Calculated properties

With r2SCAN+rVV10, we obtain for Sn4SF6 (space group R3) a volume of 18.8 Å3/atom. With HSE06 hybrid DFT, we obtain for SrLa2WO7 (space group Cmcm) an enthalpy of formation of -3.03 eV atom⁻¹. With r2SCAN meta-GGA, we obtain for Ir2PtSn3 (space group P63/mcm) a magnetic moment per atom of 0.00 μB/atom. Calculations on Li2AgMn2SiTe6 (space group C2) with r2SCAN meta-GGA yield a rigidity modulus of 8 GPa and a Young modulus of 21 GPa.